Computed values

Q: What does rSCAN give for K$_3$ClBr$_2$ (P-6m2) (P-6m2 order with 19% unlike pairs) (remark: doubtful: it includes the strain energy of another functional's geometry)?
A: The energy measured from that of the P-6m2 ordering with an unlike-pair fraction of 38% is 1.528 meV atom⁻¹.